First-principles data

Q: What does DFT (r2SCAN) give for a neutral Ir antisite on the Y site (Ir_Y) in IrYSi [Pnma] (calculated in a cell of 24 atoms)?
A: The density of electronic states g(E) within roughly 0.4 eV on either side of the Fermi level is 0.327 states/eV per atom.

Task: estimate the rVV10 result for the (101) surface of BaCaGa [P4/nmm] (17.2 Å film).
Answer: density of electronic states g(E) within roughly 0.2 eV on either side of the Fermi level 1.541 states/eV per atom

Task: estimate the MACE-MPA-0 (machine-learned potential) result for BiSb3O2S4 [Cm].
Answer: ω_max(Γ) of the simulation cell 501.9 cm⁻¹

Q: What does DFT (r2SCAN) give for a substitutional Ge impurity at the Bi site (Ge_Bi) (site 2 of 2) in Bi2Ca2O7 [Imma] (1 out of 8)?
A: The substitution energy E_sub is -1.32 eV.